MACE-MPA-0+D3(BJ) (machine-learned potential) gives trigonal InGaAs2 in P3m1, no. 156 (3/3 superlattice) a volume of 25.9 Å³ per atom.
PET-OMAD-S (machine-learned potential) predicts that monoclinic ZnCdTaN3 in Cm, no. 8 (1/1 superlattice) has a volume of 13.7 Å³ per atom.
DFT-r2SCAN gives orthorhombic Ni4SnBiSb2 in Pmm2, no. 25 (2/2 superlattice) a density of 9.812 g/cm³, a mean distance to the nearest neighbour of 2.591 Å, a lattice constant a of 3.585 Å, a lattice constant b of 3.914 Å, a lattice constant c of 19.44 Å and a mean distance from Sn to its 7 nearest neighbours of 2.709 Å.
PBEsol+DMFT predicts that tetragonal SrMgCoGa2 in P4/mmm, no. 123 has a largest lasting moment of a d shell in the paramagnet of 0.191 μB, a largest instantaneous moment of a d shell of 1.328 μB and a mass enhancement of the quasiparticles of 1.182.
vdW-DF predicts that orthorhombic LaCuInGa2 in Imm2, no. 44 has a calculated band gap of 0.00 eV.
r2SCAN+D3(BJ) predicts that a sheet of HfBiTe (two monolayers in the same orientation, tellurium above tellurium) has a density of states within about 0.2 eV of the Fermi level of 0.414 states/eV per atom and a binding energy of the two layers of 0.431 J/m².
PET-OMAD-S (machine-learned potential) predicts that SrLiSbTe3 in P21/m has a formation energy of -0.82 eV per atom.
DFT (LDA) gives Ga2S2Te in I41md an onset of strong absorption (10 per μm) of 2.390 eV, a reflectance at 589 nm of 30.08 %, a refractive index at 589 nm of 3.427, an extinction coefficient at 589 nm of 0.083, a refractive index at 193 nm of 1.958 and an extinction coefficient at 193 nm of 2.002.
WC predicts that tetragonal PdRhAl4 in P4/mmm, no. 123 (1/1 superlattice) has a volume of 16.9 Å³ per atom.
DFT-HSE06 gives hexagonal CeAuGe in P63mc, no. 186 (remark: doubtful: it includes the strain energy of another functional's geometry) a formation energy of -1.16 eV per atom.
DFT-PBEsol predicts that tetragonal SnS2 in I-42d, no. 122 has a shear modulus (Hill average) of 7.23 GPa, a Young's modulus (Hill average) of 18.15 GPa, an elastic constant C11 of 22.77 GPa, an elastic constant C12 of 1.07 GPa, an elastic constant C13 of 17.17 GPa and an elastic constant C33 of 30.16 GPa.
DFT-HSE06 predicts that Nb6CoRh in Pm-3 (1 + 1 superlattice) has a density of states within about 0.4 eV of the Fermi level of 0.586 states/eV per atom.
SevenNet-0 (machine-learned potential) predicts that orthorhombic Co4Pt2Cu3Ni3 in Pmm2, no. 25 (1/1 superlattice) has a formation energy of 0.02 eV per atom.
DFT-HSE06 predicts that tetragonal Ta4W2TiAl in P4/mmm, no. 123 (2/2 superlattice) has a density of states within about 0.4 eV of the Fermi level of 0.707 states/eV per atom.
MS-PBEl gives tetragonal Hf2RuRh in P4/mmm, no. 123 (3/3 superlattice) a calculated band gap of 0.00 eV.
PBEsol+DMFT gives tetragonal Lu2NbVCo8 in P-4m2, no. 115 (1/1 superlattice) a largest lasting moment of a d shell in the paramagnet of 0.860 μB, a largest instantaneous moment of a d shell of 2.174 μB and a mass enhancement of the quasiparticles of 1.536.
DFT-PBEsol predicts that monoclinic Sb3TeS in P2/m, no. 10 (1/1 superlattice) has a density of states within about 0.4 eV of the Fermi level of 0.467 states/eV per atom.
PBEsol+DMFT gives Ti2GaO in P63/mmc a largest lasting moment of a d shell in the paramagnet of 0.188 μB, a largest instantaneous moment of a d shell of 1.603 μB and a mass enhancement of the quasiparticles of 1.271.
DFT-HSE06 gives triclinic Sn3Pb3SeSTe4 in P1, no. 1 (2/2 superlattice) a volume of 31.7 Å³ per atom.
r2SCAN+D3(BJ) gives monoclinic HfZrI4Cl2 in Pm, no. 6 (2/2 superlattice) a mean distance from Zr to its 8 nearest neighbours of 2.886 Å and a mean distance from Hf to its 8 nearest neighbours of 2.856 Å.
DFT-HSE06 gives Pt2Ag in P-3m1 a formation energy of -0.03 eV per atom.
PET-OMat-S (machine-learned potential) gives Cr4In in I4/m (remark: not the ground state) a bulk modulus of 182 GPa.
DFT-HSE06 gives tetragonal RbCuC2 in P4/mmm, no. 123 a median energy of the optical transitions of 6.006 eV.
DFT-PBEsol predicts that tetragonal Ba2OTe in P4/nmm, no. 129 has a hole mass (harmonic mean over directions) of 0.675 m_e.